DFT results

## monoclinic Ca4H3F5 [Pm, #6]
DFT-HSE06 results
energy of mixing ΔE_mix (reference states: CaF2 and CaH2, both in space group Pnma): 24.75 meV per atom